Computed values

Within transition-state theory on HSE06-D3(BJ)//r²SCAN+rVV10, the reaction benzaldehyde → benzaldehyde* (bound by its C and its O) on amorphous HfO2 with 6.7 OH per nm² (1.19 nm² cell, gas at 10 Pa) (remark: r2SCAN+rVV10 missed its lab check on sticking probabilities; one patch of a glass that a learned potential made) is found to have an Arrhenius activation energy at 250 °C, relative to the adsorbed state of 0.57 eV, a common logarithm of the forward reaction rate coefficient (per second, from the adsorbed state) at 250 °C of 6.8, a decadic logarithm of the reverse reaction rate constant, k in s⁻¹, at 250 °C of 11.8 and a base-10 logarithm of the per-site forward rate in s⁻¹ at 250 °C, assuming no reverse reaction of 4.3.
Within transition-state theory on optB88-vdW//r²SCAN+rVV10, the reaction BuSH → SBu* + H* (by S-H scission, opening one of the surface's Si-N bonds; BuSH = butanethiol) on amorphous Si3N4 with 4.3 F and 4.3 NH per nm² (1.16 nm² cell, gas at 10 Pa) (remark: r2SCAN+rVV10 missed its lab check on sticking probabilities; its edge-sharing tetrahedra may be unusually reactive; one patch of a glass that a learned potential made; the slab has a lower form) is found to have an Arrhenius activation energy at 250 °C, relative to the adsorbed state of 0.92 eV, a common logarithm of the forward reaction rate coefficient (per second, from the adsorbed state) at 250 °C of 3.0, a decadic logarithm of the reverse reaction rate constant, k in s⁻¹, at 250 °C of 5.0 and a base-10 logarithm of the per-site forward rate in s⁻¹ at 250 °C, assuming no reverse reaction of -2.4.
The reaction Ru(chd)(CO)3 → Ru(chd)(CO)2* + CO (Ru(chd)(CO)3 = tricarbonyl(1,3-cyclohexadiene)ruthenium) on a-Al₂O₃ slab with 7.2 surface OH per nm² (at a gas pressure of 10 Pa, in a 1.11 nm² simulation cell) was studied in transition-state theory on ωB97M-V//r²SCAN+rVV10 (remark: r2SCAN+rVV10 missed its lab check on sticking probabilities; one patch of a glass that a learned potential made; other bonds change too; the slab has a lower form), where its Arrhenius activation energy at 250 °C, relative to the adsorbed state equals 1.55 eV, its common logarithm of the forward reaction rate coefficient (per second, from the adsorbed state) at 250 °C equals -1.5, its decadic logarithm of the reverse reaction rate constant, k in s⁻¹, at 250 °C equals 4.0 and its base-10 logarithm of the reactive sticking coefficient, 250 °C equals -11.6.
Within transition-state theory on HSE06-D3(BJ)//r²SCAN+rVV10, the reaction O-H* + Hf(NO3)4 → O-Hf(NO3)3* + HNO3 at a full inhibitor layer of acetic acid (bound by AcOH + OH* → C2H3O2* + H2O; 3.4 per nm²) on a-SiO₂ slab with 4.1 surface OH per nm² (at a gas pressure of 10 Pa, in a 1.45 nm² simulation cell) (remark: not checked against measurements; one patch of a glass that a learned potential made; the slab has a lower form; with estimated vibrations) is found to have an Arrhenius activation energy at 250 °C, relative to the adsorbed state of 1.80 eV, a common logarithm of the forward reaction rate coefficient (per second, from the adsorbed state) at 250 °C of -4.2, a decadic logarithm of the reverse reaction rate constant, k in s⁻¹, at 250 °C of 12.2 and a base-10 logarithm of the reactive sticking coefficient, 250 °C of -12.4.
The reaction C6H6N* + NH3 → aniline + NH2* at a full inhibitor layer of aniline (bound by aniline → C6H6N* + ½ H2; 5.4 per nm²) on bare (111) face of copper (at a gas pressure of 10 Pa, in a 1.48 nm² simulation cell) was studied in transition-state theory on r²SCAN+rVV10 (remark: this method missed its lab check on layers' densities and losses; the reference surface relaxed to a lower form), where its Arrhenius activation energy at 250 °C, relative to the adsorbed state equals 0.79 eV, its log10 of the prefactor of the reaction from the adsorbed state in s⁻¹ at 250 °C equals 14.3, its common logarithm of the forward reaction rate coefficient (per second, from the adsorbed state) at 250 °C equals 6.6, its decadic logarithm of the reverse reaction rate constant, k in s⁻¹, at 250 °C equals 4.1, its Ea,des of the gaseous product at 250 °C (Arrhenius) equals 0.57 eV and its log₁₀ of the Arrhenius prefactor for desorption of the gaseous reaction product, in s⁻¹, at 250 °C equals 17.6.
The reaction [C2H3O2]* + WCl5 → Cl* + [C2H3O2]WCl4* at a full inhibitor layer of acetic acid (bound by AcOH → C2H3O2* + ½ H2; 7.4 per nm²), less one molecule per cell, on bare (110) face of tungsten (at a gas pressure of 10 Pa, in a 1.48 nm² simulation cell) was studied in transition-state theory on r²SCAN+rVV10 (remark: not checked against measurements; a structure isn't fully relaxed; an upper limit; each molecule is taken to wait as the bound ion; from a constrained structure, not a true saddle; the adsorbed precursor is ionized, so this holds only at about one per cell; the true top may be higher; with estimated vibrations), where its Arrhenius activation energy at 400 °C, relative to the adsorbed state equals 2.21 eV, its log10 of the prefactor of the reaction from the adsorbed state in s⁻¹ at 400 °C equals 12.6 and its common logarithm of the forward reaction rate coefficient (per second, from the adsorbed state) at 400 °C equals -4.0.
The reaction [C4H9S]* + HfCpCl3 → Cl* + [C4H9S]Hf(C5H5)Cl2 (HfCpCl3 = trichloro(cyclopentadienyl)hafnium) at a full inhibitor layer of butanethiol (bound by BuSH → C4H9S* + ½ H2; 5.7 per nm²) on bare (0001) face of ruthenium (at a gas pressure of 10 Pa, in a 1.57 nm² simulation cell) was studied in transition-state theory on optB88-vdW//r²SCAN+rVV10 (remark: not checked against measurements; from a constrained structure, not a true saddle; with estimated vibrations), where its Arrhenius activation energy at 250 °C, relative to the adsorbed state equals 4.53 eV, its common logarithm of the forward reaction rate coefficient (per second, from the adsorbed state) at 250 °C equals -31.6 and its base-10 logarithm of the reactive sticking coefficient, 250 °C equals -44.3.
Within transition-state theory on r²SCAN+rVV10, the reaction Ru(chd)(CO)3 → C9H7O3Ru* + H* (by C-H scission, on the surface's metal atoms; Ru(chd)(CO)3 = tricarbonyl(1,3-cyclohexadiene)ruthenium) at a full inhibitor layer of butanal (bound by butanal → C4H7O* + ½ H2; 5.6 per nm²), less one molecule per cell, on clean TiN (100) facet (at a gas pressure of 10 Pa, in a 1.78 nm² simulation cell) (remark: not checked against measurements; its electronic state is in doubt; with estimated vibrations) is found to have an Arrhenius activation energy at 250 °C, relative to the adsorbed state of 2.05 eV, a log10 of the prefactor of the reaction from the adsorbed state in s⁻¹ at 250 °C of 12.3, a common logarithm of the forward reaction rate coefficient (per second, from the adsorbed state) at 250 °C of -7.5 and a base-10 logarithm of the reactive sticking coefficient, 250 °C of -20.5.